DFT results

Task: estimate the r²SCAN+rVV10 result for CuSeTeY [P21/c].
Answer: density 6.55 g/cm³, E_hull (compound itself excluded from the hull) 22 meV per atom and cohesive energy per atom 4.69 eV/atom

Task: estimate the r²SCAN result for Hg2Mg7 [P-3m1].
Answer: density 4.93 g/cm³, E_hull (compound itself excluded from the hull) 44 meV per atom, cohesive energy per atom 1.55 eV/atom and density of states at the Fermi energy 0.38 per eV per atom

Task: estimate the r²SCAN result for AgAl7O48W12 [P1].
Answer: density 5.18 g/cm³, E_hull (compound itself excluded from the hull) 41 meV per atom and cohesive energy per atom 6.27 eV/atom

Task: estimate the r²SCAN result for Ti4Cu2In5 [I4/mmm].
Answer: density 7.26 g/cm³, E_hull (compound itself excluded from the hull) 140 meV per atom, cohesive energy per atom 3.60 eV/atom and density of states at the Fermi energy 0.40 per eV per atom

Task: estimate the r²SCAN result for BaNbS3 [P63/mmc].
Answer: density 4.57 g/cm³, E_hull (compound itself excluded from the hull) 19 meV per atom, cohesive energy per atom 5.19 eV/atom and density of states at the Fermi energy 0.27 per eV per atom

Q: What does r²SCAN give for BaSrInSbO6 [F-43m]?
A: The density is 6.66 g/cm³, the E_hull (compound itself excluded from the hull) is 25 meV per atom and the cohesive energy per atom is 4.95 eV/atom.

Task: estimate the r²SCAN result for AgC16Ta8Zr16 [P-1] (nonmagnetic calculation).
Answer: density 8.74 g/cm³, cohesive energy per atom 7.53 eV/atom and density of states at the Fermi energy 0.276 per eV per atom

Task: estimate the r²SCAN result for GeIrNb [Pnma].
Answer: density 12.71 g/cm³, E_hull (compound itself excluded from the hull) 138 meV per atom, cohesive energy per atom 6.40 eV/atom and density of states at the Fermi energy 0.20 per eV per atom

Task: estimate the r²SCAN result for Cu2Ni5Ta [I4/mmm].
Answer: density 10.89 g/cm³, E_hull (compound itself excluded from the hull) 22 meV per atom, cohesive energy per atom 5.02 eV/atom and density of states at the Fermi energy 0.49 per eV per atom

Q: What does r²SCAN+rVV10 give for Cu3GaTe4 [I-42m]?
A: The density is 6.24 g/cm³, the E_hull (compound itself excluded from the hull) is 5 meV per atom, the cohesive energy per atom is 3.37 eV/atom and the density of states at the Fermi energy is 0.61 per eV per atom.

Q: What does r²SCAN+U give for CaMg30O32Ti [P4/mmm]?
A: The density is 3.63 g/cm³ and the E_hull (compound itself excluded from the hull) is 32 meV per atom.

Q: What does r²SCAN+U give for corundum-type chromic oxide?
A: The density is 5.20 g/cm³ and the E_hull (compound itself excluded from the hull) is -156 meV per atom.
In experiments on it, the density is 5.21 g/cm³ (specific gravity).

Task: estimate the r²SCAN result for Ga4MnRu5 [P4/mmm].
Answer: density 10.37 g/cm³, E_hull (compound itself excluded from the hull) 30 meV per atom, cohesive energy per atom 4.91 eV/atom and density of states at the Fermi energy 0.64 per eV per atom

Task: estimate the r²SCAN result for Zr26TiO54 [Fm-3m].
Answer: density 6.16 g/cm³, E_hull (compound itself excluded from the hull) 70 meV per atom and cohesive energy per atom 7.42 eV/atom

Q: What does r²SCAN give for Al3Zr4 [P6/mmm]?
A: The density is 5.36 g/cm³, the E_hull (compound itself excluded from the hull) is -42 meV per atom, the cohesive energy per atom is 5.30 eV/atom and the density of states at the Fermi energy is 0.47 per eV per atom.
When it is measured, the density is 5.3 g/cm³.

Task: estimate the r²SCAN result for Pd2SiTm [Pnma].
Answer: density 9.99 g/cm³, E_hull (compound itself excluded from the hull) -8 meV per atom and density of states at the Fermi energy 0.31 per eV per atom